First-principles data

SrCa3Al4O10 (P1) by HSE06 (remark: doubtful: the cell and its end members may not have kept one structure) -> energy of mixing from Ca2Al2O5 and Sr2Al2O5 in the Ima2 structure 3.304 meV/atom